Ag2PdP2O7 (C2/c) / HSE06@PBE / computed band gap 3.0 eV
Mg3AsH3 (Pm-3m) / GLLB-SC / computed band gap 4.4 eV
pyrochlore Bi2Sn2O7 (Fd-3m), P = 4.5 GPa / HSE06@PBE / computed band gap 3.8 eV; vs observed: Bi2Sn2O7 (phase not stated) at ambient pressure: optical gap 2.75 eV (Tauc plot, hydrothermal powder, UV-vis diffuse reflectance)
Ba2LiOsO6 (Fm-3m) / hybrid DFT (HSE06) / computed band gap 0.0 eV
O3-KCrS2 / DFT (r2SCAN) / computed band gap 1.8 eV
Li5Sb (R32) / DFT (r2SCAN) / computed band gap 0.0 eV
CuZnH3 (Pm-3m), at 12 GPa / r2SCAN+D3(BJ) / computed band gap 0.0 eV
SbI3 (P63) / hybrid DFT (HSE06) / computed band gap 1.4 eV; vs observed: SbI3 (R-3): band gap 2.2 eV